{"compound": "Sn3S4Se2", "system": "sheet", "method": "r²SCAN", "EA [eV]": 5.15}